Calculated properties

Ba-doped orthorhombic Pbcn HfO2 with 3.12% of cation sites doped and charge-compensating O vacancies on 1.56% of O sites, epitaxially strained to the (001) plane of the polar phase at -3% biaxial strain, in its own lowest-energy orientation, single Hf31BaO63 SQS; r²SCAN+rVV10; effective coordination number of barium 6.2; mean bond distance of Ba to its bonded neighbours 2.575 angstrom; effective coordination number of hafnium 5.7; mean bond distance of Hf to its bonded neighbours 2.065 angstrom; effective coordination number of oxygen 2.8; mean bond distance of O to its bonded neighbours 2.066 angstrom